{"formula": "CuBeSe2", "sg": "I-42d", "case": "-1% uniaxial strain along [110]", "xc": "PET-OMat-S (machine-learned potential)", "average volume per atom [Å³/atom]": 18.9}
{"formula": "LaMn2Si2N", "sg": "Cmmm", "xc": "PBEsol", "net magnetization [μ_B/atom]": 0.00}
{"formula": "S1 Se3 Te2 Zr3", "sg": "P3m1", "case": "+1.2% biaxial strain in the (0001) plane", "xc": "r2SCAN+D3(BJ)", "strain component in the direction normal to (0001) [%]": -0.654}
{"formula": "Ni1 O8 Pt3", "sg": "P-3m1", "case": "+1.5% biaxial strain in the (0001) plane", "xc": "rev-vdW-DF2", "theoretical minimum direct band gap [eV]": 0.661}
{"formula": "chromium hexafluoride", "sg": "R-3", "case": "+1.5% biaxial strain in the (11-20) plane", "xc": "LDA", "theoretical band gap Eg [eV]": 1.88}
{"formula": "Cd2 Hg3 S5", "sg": "R3m", "xc": "PBEsol", "formation enthalpy [eV/atom]": -0.35}
{"formula": "MgPt4Zn3", "sg": "I4/mmm", "case": "+2.4% biaxial strain in the (100) plane, other dimensions held", "xc": "r2SCAN", "nearest-neighbor distance averaged over all atoms [Å]": 2.694, "minimum first-shell distance around Zn [Å]": 2.677, "longest Zn–neighbour distance in the first coordination sphere [Å]": 2.910}
{"formula": "Fe3 Pd1", "sg": "Cmmm", "xc": "PBEsol", "formation enthalpy [eV/atom]": 0.09}
{"formula": "Au1 Ba1 P1", "sg": "P-6m2", "xc": "r2SCAN", "a-axis length [Å]": 4.416, "lattice parameter c [Å]": 13.72, "ρ [g/cm3]": 7.857, "nearest-neighbor distance averaged over all atoms [Å]": 2.839, "minimum first-shell distance around P [Å]": 2.549, "longest P–neighbour distance in the first coordination sphere [Å]": 2.549}
{"formula": "Ca2WTiO6", "sg": "C2/m", "xc": "HISS", "theoretical band gap Eg [eV]": 0.00}
{"formula": "Ta2AlC MAX phase", "sg": "P63/mmc", "case": "at 10 GPa", "xc": "r2SCAN", "volume change [%]": -4.290}
{"formula": "Fe2Co7", "sg": "P-62m", "xc": "r2SCAN", "ρ [g/cm3]": 8.754, "nearest-neighbor distance averaged over all atoms [Å]": 2.396, "a-axis length [Å]": 6.910, "lattice parameter c [Å]": 2.405, "avg. 1NN shell distance (Co site) [Å]": 2.516}
{"formula": "Sr2WTiO6", "sg": "C2/m", "case": "-1.6% uniaxial strain along [100]", "xc": "PBEsol", "density of states within about 0.2 eV of the Fermi energy [states/eV per atom]": 0.274, "E_strain [meV atom⁻¹]": 2.317, "tension-positive uniaxial stress [GPa]": -3.840}
{"formula": "Co2 Ir1 Nb1", "sg": "Amm2", "xc": "optB88-vdW", "remark": "doubtful: it includes the strain energy of another functional's geometry", "formation enthalpy [eV/atom]": -0.34}
{"formula": "O2 P2 Te1", "sg": "I4/mmm", "xc": "LDA", "theoretical band gap Eg [eV]": 0.00}
{"formula": "As1 C1 Mo3", "sg": "Cmcm", "case": "+1.5% biaxial strain in the (001) plane, other dimensions held", "xc": "HSE06", "theoretical band gap Eg [eV]": 0.00}